DFT results

YGa4Al [Pmma, orthorhombic], neutral interstitial aluminum, 48-atom host supercell, chemical potentials taken from the elemental phases
functional: PET-OMAD-S (machine-learned potential)
energy of formation: -0.22 eV

CsNaHgTe2 [I-4m2, tetragonal], neutral tellurium-on-mercury antisite, 45-atom host supercell, chemical potentials taken from the elemental phases
functional: r2SCAN
energy of formation: 1.13 eV

Nb2Ga3Al3 [P-4m2, tetragonal], neutral gallium vacancy (site 3 of 3), 32-atom host supercell, chemical potentials taken from the elemental phases
functional: r2SCAN
energy of formation: 2.39 eV

indium(II) telluride [C2/m, monoclinic], neutral indium vacancy (site 1 of 3), 36-atom supercell, In-rich conditions
functional: rVV10
energy of formation: 2.17 eV

La2Pd4Ge3As [P4mm, tetragonal], neutral arsenic-on-germanium antisite (site 3 of 3), 30-atom host supercell, chemical potentials taken from the elemental phases
functional: PET-OMAD-S (machine-learned potential)
energy of formation: -0.08 eV

Hf4PdCu [Cmmm], neutral Pd-on-Cu antisite, 36-atom cell, from the pure elements
functional: r2SCAN
energy of formation: -1.09 eV

ScAu4Zn3 [P4/mmm], neutral Sc-on-Zn antisite (site 1 of 3), 32-atom cell, from the pure elements
functional: HSE06
remark: doubtful: it includes the strain energy of another functional's geometry
energy of formation: -0.09 eV

YSc4In3N8 [C2/m], neutral N vacancy (next to 2 In, 2 Sc and 2 Y), 32-atom cell, from the pure elements
functional: r2SCAN+D3(BJ)
energy of formation: 3.01 eV

Ti3Ga [Pm-3n, cubic], neutral gallium-on-titanium antisite, 32-atom supercell, Ga-rich conditions
functional: PBEsol
energy of formation: -0.46 eV

Sc6ZrS8 [Fm-3m, cubic], neutral scandium vacancy, 30-atom host supercell, chemical potentials taken from the elemental phases
functional: HSE06
remark: doubtful: it includes the strain energy of another functional's geometry
energy of formation: 1.48 eV

V12CuGe3 [Pmmm, orthorhombic], neutral copper-on-vanadium antisite (site 3 of 5), 32-atom host supercell, chemical potentials taken from the elemental phases
functional: GAM
remark: doubtful: it includes the strain energy of another functional's geometry
energy of formation: 0.68 eV

Hf2Nb2CN3 [P2/m, monoclinic], neutral interstitial boron atom, 32-atom host supercell, chemical potentials taken from the elemental phases
functional: PBEsol
energy of formation: 3.14 eV

Ba2SrAu6 [P-31m, trigonal], neutral strontium-on-barium antisite, 27-atom host supercell, chemical potentials taken from the elemental phases
functional: SevenNet-l3i5 (machine-learned potential)
energy of formation: 0.04 eV

MgY3Ni8 [Cm, monoclinic], neutral yttrium vacancy (next to 3 Mg, 12 Ni and 1 Y), 36-atom host supercell, chemical potentials taken from the elemental phases
functional: HSE06
remark: doubtful: it includes the strain energy of another functional's geometry
energy of formation: 1.98 eV

TiNbSi2As2 [P4mm, tetragonal], neutral silicon vacancy, 24-atom host supercell, chemical potentials taken from the elemental phases
functional: TM
remark: doubtful: it includes the strain energy of another functional's geometry
energy of formation: 2.74 eV

In5Ga3P4As4 [R3m, rhombohedral], neutral phosphorus vacancy (site 1 of 4), 48-atom host supercell, chemical potentials taken from the elemental phases
functional: HSE06
remark: doubtful: it includes the strain energy of another functional's geometry
energy of formation: 3.03 eV